r2SCAN+rVV10 predicts that the ZrN/Al$_{0.67}$Sc$_{0.33}$N/ZrN stack in short circuit ((0001)-oriented wurtzite film, N-terminated (111) electrodes) (8 cation layers, ordered alloy whose minority cations form zigzag chains, rocksalt ZrN pseudomorphic to the film, single ferroelectric domain, abrupt junctions) (remark: not checked against measurements) has a bulk ⟨Δz⟩ (mean out-of-plane polar cation–anion offset) of 0.50 Å.
r2SCAN+rVV10 predicts that a shorted capacitor of polar (Pca21) HfO2 (001) between Ir(111) electrodes (8 cation planes thick, fcc Ir strained to fit the film, abrupt single-domain model, polarization counted from cubic fluorite) (remark: not checked against measurements) has a bulk ⟨Δz⟩ (mean out-of-plane polar cation–anion offset) of 0.29 Å.
r2SCAN+rVV10 predicts that a tetragonal PbTiO$_3$(001) thin film (space group P4mm) with vanadium (001) top and bottom electrodes shorted together (17 cation planes with TiO$_2$ outermost, V in the bcc structure strained to the film's in-plane cell, sharp-interface monodomain model) (remark: not checked against measurements) has a bulk ⟨Δz⟩ (mean out-of-plane polar cation–anion offset) of 0.41 Å.
r2SCAN+rVV10 predicts that (0001)-oriented wurtzite-type AlN between Zr(0001) electrodes at zero bias (8 cation planes thick, hcp Zr strained to fit the film, single domain) (remark: not checked against measurements) has a bulk ⟨Δz⟩ (mean out-of-plane polar cation–anion offset) of 0.59 Å.
r2SCAN+rVV10 gives a shorted capacitor of wurtzite GaN (0001) between RuAl(110) electrodes (8 cation planes thick, CsCl-type RuAl strained to fit the film, abrupt single-domain model) (remark: not checked against measurements) a bulk ⟨Δz⟩ (mean out-of-plane polar cation–anion offset) of 0.64 Å.
r2SCAN+rVV10 gives polar o-phase (Pca21) Hf$_{0.5}$Zr$_{0.5}$O$_2$(001) with RuAl(110) top and bottom contacts shorted together (ferroelectric: ordered alloy, 6 cation layers, single domain, electrodes: CsCl-type RuAl strained to the ferroelectric, interfaces: abrupt, polarization reference: cubic fluorite) (remark: not checked against measurements) a bulk ⟨Δz⟩ (mean out-of-plane polar cation–anion offset) of 0.29 Å.
r2SCAN+rVV10 gives the IrAl/Al$_{0.67}$Sc$_{0.33}$N/IrAl stack in short circuit ((0001)-oriented wurtzite film, Ir-terminated (001) electrodes) (8 cation layers, cation-ordered alloy with the minority species in zigzag chains, CsCl-structured IrAl strained into lattice match with the film, sharp-interface monodomain model) (remark: not checked against measurements) a bulk ⟨Δz⟩ (mean out-of-plane polar cation–anion offset) of 0.50 Å.
r2SCAN+rVV10 predicts that a shorted capacitor of wurtzite Ga0.67Sc0.33N (0001) between N-ended NbN(111) electrodes (8 cation planes thick, ordered alloy with zigzag chains of the rarer cation, rock-salt NbN strained to fit the film, abrupt single-domain model) (remark: not checked against measurements) has a bulk ⟨Δz⟩ (mean out-of-plane polar cation–anion offset) of 0.58 Å.
r2SCAN+rVV10 gives a shorted capacitor of polar (Pca21) Hf0.5Zr0.5O2 (001) between Zr-ended ZrN(111) electrodes (8 cation planes thick, ordered alloy, rock-salt ZrN strained to fit the film, abrupt single-domain model, polarization counted from cubic fluorite) (remark: not checked against measurements) a bulk ⟨Δz⟩ (mean out-of-plane polar cation–anion offset) of 0.29 Å.
r2SCAN+rVV10 gives the RuO$_2$/AlN/RuO$_2$ stack in short circuit ((0001)-oriented wurtzite film, O-terminated (101) electrodes) (rutile RuO$_2$ strained onto a monodomain film 8 cation planes thick) (remark: not checked against measurements) a bulk ⟨Δz⟩ (mean out-of-plane polar cation–anion offset) of 0.59 Å.
r2SCAN+rVV10 predicts that a shorted capacitor of tetragonal (P4mm) BaTiO3 (001) between TiN(001) electrodes (17 cation planes thick, ending in BaO, rock-salt TiN strained to fit the film, abrupt single-domain model) (remark: not checked against measurements) has a bulk ⟨Δz⟩ (mean out-of-plane polar cation–anion offset) of 0.14 Å.
r2SCAN+rVV10 gives a short-circuited W(110)/wurtzite Al$_{0.67}$Sc$_{0.33}$N(0001)/W(110) capacitor (single-domain ordered alloy film of 6 cation planes, less abundant cation in zigzag chains, atomically sharp contacts to bcc tungsten strained to the film) (remark: not checked against measurements) a bulk ⟨Δz⟩ (mean out-of-plane polar cation–anion offset) of 0.50 Å.
r2SCAN+rVV10 gives the VN/AlN/VN stack in short circuit ((0001)-oriented wurtzite film, N-terminated (111) electrodes) (sharp-interface monodomain model, 8 cation planes, VN (NaCl prototype, Fm-3m) strained to the film's in-plane cell) (remark: not checked against measurements) a bulk ⟨Δz⟩ (mean out-of-plane polar cation–anion offset) of 0.59 Å.
r2SCAN+rVV10 predicts that a shorted capacitor of wurtzite Al0.67Sc0.33N (0001) on Ti-ended TiN(111) and under Al(111) (8 cation planes thick, ordered alloy with zigzag chains of the rarer cation, rock-salt TiN and fcc Al strained to fit the film, abrupt single-domain model, polarized toward the top interface) (remark: not checked against measurements) has a bulk ⟨Δz⟩ (mean out-of-plane polar cation–anion offset) of 0.50 Å.
r2SCAN+rVV10 predicts that a short-circuited Al(111)/wurtzite AlN(0001)/Al(111) capacitor (film thickness 10 cation planes, face-centered cubic aluminum strained in-plane to match the film, atomically sharp interfaces, single-domain state) (remark: not checked against measurements) has a bulk ⟨Δz⟩ (mean out-of-plane polar cation–anion offset) of 0.59 Å.
r2SCAN+rVV10 predicts that a shorted capacitor of tetragonal (P4mm) PbTiO3 (001) between Ru-ended RuAl(001) electrodes (17 cation planes thick, ending in TiO2, CsCl-type RuAl strained to fit the film, abrupt single-domain model) (remark: not checked against measurements) has a bulk ⟨Δz⟩ (mean out-of-plane polar cation–anion offset) of 0.41 Å.
r2SCAN+rVV10 gives a shorted capacitor of tetragonal (P4mm) PbTiO3 (001) between TiN(001) electrodes (16 cation planes thick, ending in TiO2 below and PbO above, rock-salt TiN strained to fit the film, abrupt single-domain model, polarized toward the top interface) (remark: not checked against measurements) a bulk ⟨Δz⟩ (mean out-of-plane polar cation–anion offset) of 0.41 Å.
r2SCAN+rVV10 predicts that a short-circuited Mo(110)/ZrO$_2$(001)/Mo(110) capacitor with a polar Pca2_1 film (6-cation-plane slab, molybdenum in the bcc structure strained in plane to fit the ferroelectric, abrupt interfaces, no domain walls, polarization taken relative to the cubic CaF2-type phase) (remark: not checked against measurements) has a bulk ⟨Δz⟩ (mean out-of-plane polar cation–anion offset) of 0.29 Å.
r2SCAN+rVV10 predicts that a short-circuited capacitor of tetragonal P4mm PbTiO$_3$(001) with Rh-terminated RhAl(001) electrodes (t$_{FE}$ = 17 cation layers, PbO-terminated, RhAl (CsCl type) strained to the FE lattice, sharp interfaces, single domain) (remark: not checked against measurements) has a bulk ⟨Δz⟩ (mean out-of-plane polar cation–anion offset) of 0.41 Å.
r2SCAN+rVV10 gives a shorted capacitor of wurtzite Al0.67Sc0.33N (0001) between Al(111) electrodes (8 cation planes thick, ordered alloy with zigzag chains of the rarer cation, fcc Al strained to fit the film, abrupt single-domain model, with 1/3 N removed and 1/3 O added for each outermost cation at its top interface, polarized toward the top interface) (remark: not checked against measurements) a bulk ⟨Δz⟩ (mean out-of-plane polar cation–anion offset) of 0.50 Å.
r2SCAN+rVV10 gives the NbN/Al$_{0.67}$Sc$_{0.33}$N/NbN stack in short circuit ((0001)-oriented wurtzite film, N-terminated (111) electrodes) (8 cation layers, ordered alloy whose minority cations form zigzag chains, rocksalt NbN pseudomorphic to the film, single ferroelectric domain, abrupt junctions) (remark: not checked against measurements) a bulk ⟨Δz⟩ (mean out-of-plane polar cation–anion offset) of 0.50 Å.
r2SCAN+rVV10 predicts that the WN(0001)/w-AlN(0001)/WN(0001) junction in short circuit with N termination of both electrodes (ferroelectric: 8 cation layers, single domain, electrodes: NiAs-type WN strained to the ferroelectric, interfaces: abrupt) (remark: not checked against measurements) has a bulk ⟨Δz⟩ (mean out-of-plane polar cation–anion offset) of 0.59 Å.
r2SCAN+rVV10 predicts that a short-circuited SrVO$_3$(001)/wurtzite AlN(0001)/SrVO$_3$(001) capacitor with SrO-terminated electrodes (8 cation planes thick, cubic perovskite SrVO3 strained to fit the film, single domain) (remark: not checked against measurements) has a bulk ⟨Δz⟩ (mean out-of-plane polar cation–anion offset) of 0.59 Å.
r2SCAN+rVV10 predicts that a polar o-phase (Pca21) HfO$_2$ (111) layer between two grounded Si-terminated NiSi$_2$ (111) contacts (idealized single-domain stack with sharp interfaces, film of 6 cation planes, its in-plane lattice imposed on NiSi$_2$ (CaF2 prototype), polarization taken as the change from cubic fluorite) (remark: not checked against measurements) has a bulk ⟨Δz⟩ (mean out-of-plane polar cation–anion offset) of 0.17 Å.
r2SCAN+rVV10 predicts that a shorted capacitor of tetragonal (P4mm) KNbO3 (001) between Al(001) electrodes (16 cation planes thick, ending in NbO2 below and KO above, fcc Al strained to fit the film, abrupt single-domain model, polarized away from the top interface) (remark: not checked against measurements) has a bulk ⟨Δz⟩ (mean out-of-plane polar cation–anion offset) of 0.14 Å.
r2SCAN+rVV10 gives the ZrN/o-HfO$_2$/ZrN stack in short circuit ((001)-oriented Pca2_1 film, N-terminated (111) electrodes) (thickness: 8 cation planes, electrodes: ZrN (B1) strained to the film, model: abrupt single-domain, P reference: cubic fluorite) (remark: not checked against measurements) a bulk ⟨Δz⟩ (mean out-of-plane polar cation–anion offset) of 0.29 Å.
r2SCAN+rVV10 predicts that a shorted capacitor of polar (Pca21) ZrO2 (111) between Cu(111) electrodes (6 cation planes thick, fcc Cu strained to fit the film, abrupt single-domain model, polarization counted from cubic fluorite) (remark: not checked against measurements) has a bulk ⟨Δz⟩ (mean out-of-plane polar cation–anion offset) of 0.17 Å.
r2SCAN+rVV10 predicts that the VN/o-ZrO$_2$/VN stack in short circuit ((001)-oriented Pca2_1 film, V-terminated (111) electrodes) (thickness: 8 cation planes, electrodes: VN (B1) strained to the film, model: abrupt single-domain, P reference: cubic fluorite) (remark: not checked against measurements) has a bulk ⟨Δz⟩ (mean out-of-plane polar cation–anion offset) of 0.29 Å.
r2SCAN+rVV10 predicts that the TiN/Zn$_{0.67}$Mg$_{0.33}$O/TiN stack in short circuit ((0001)-oriented wurtzite film, Ti-terminated (111) electrodes) (single-domain film of 8 cation layers, zigzag-chain ordering of the minority cation, NaCl-type TiN coherently strained to the film) (remark: not checked against measurements) has a bulk ⟨Δz⟩ (mean out-of-plane polar cation–anion offset) of 0.61 Å.
r2SCAN+rVV10 gives the MoN/o-Hf$_{0.5}$Zr$_{0.5}$O$_2$/MoN stack in short circuit ((111)-oriented Pca2_1 film, Mo-terminated (0001) electrodes) (ferroelectric: ordered alloy, 6 cation layers, single domain, electrodes: NiAs-type MoN strained to the ferroelectric, interfaces: abrupt, polarization reference: cubic fluorite) (remark: not checked against measurements) a bulk ⟨Δz⟩ (mean out-of-plane polar cation–anion offset) of 0.17 Å.
r2SCAN+rVV10 predicts that a shorted capacitor of polar (Pca21) HfO2 (001) between LaO-ended LaNiO3(001) electrodes (8 cation planes thick, cubic perovskite LaNiO3 strained to fit the film, abrupt single-domain model, polarization counted from cubic fluorite) (remark: not checked against measurements) has a bulk ⟨Δz⟩ (mean out-of-plane polar cation–anion offset) of 0.29 Å.
r2SCAN+rVV10 predicts that a shorted NbN/Hf$_{0.5}$Zr$_{0.5}$O$_2$/NbN ferroelectric capacitor (Pca21 film, all layers (001)-oriented) (single-domain ordered-alloy slab with 8 cation planes, rock-salt-structured NbN strained to match it, abrupt contacts, P = 0 for cubic fluorite) (remark: not checked against measurements; the film became distorted at an interface) has a bulk ⟨Δz⟩ (mean out-of-plane polar cation–anion offset) of 0.29 Å.